In$_7$P$_5$As$_2$ (I$\bar{4}$m2, No. 119) by r²SCAN => m$_e$* 0.05 m0
Cu$_6$CoNi intermetallic (P$\bar{6}$m2, No. 187) by r²SCAN => magnetic moment per atom 0.24 μB per atom
Rb$_2$CaBr$_2$I$_2$ (I4/mmm, No. 139) by r²SCAN => theoretical density 3.495 g/cc, mean nearest-neighbour distance 3.150 Å, unit-cell parameter a 5.645 Å, lattice constant c 18.62 Å, Br-site bond length averaged over the 2 nearest neighbours 2.823 Å
tantalum niobium carbide Ta$_2$NbC$_3$ (Cmcm, No. 63) by PBEsol => mean density of states in a window of roughly ±0.4 eV centred on E$_F$ 0.316 states/eV per atom
WTa3Co7Cu (P3m1) by PBEsol => mean density of states in a window of roughly ±0.4 eV centred on E$_F$ 1.377 states/eV per atom, spin polarization near E$_F$ -9.62 %, maximum atom-resolved spin moment 0.747 μ_B
scandium niobium boride Sc$_2$NbB$_6$ (P6/mmm, No. 191) by r²SCAN => E$_f$ -0.95 eV/atom
Mn4Fe3Ni (P-4m2) by SevenNet-l3i5 (machine-learned potential) (remark: without LO-TO splitting) => highest optical phonon frequency at Γ 276 cm⁻¹
Mn$_4$Fe$_2$GeSi (P$\bar{4}$m2, No. 115), biaxially strained by -1.2% in the (001) plane by PBEsol+DMFT => maximum PM-phase persistent d-shell moment 2.422 μ_B, largest unscreened (instantaneous) d-shell local moment 2.834 μ_B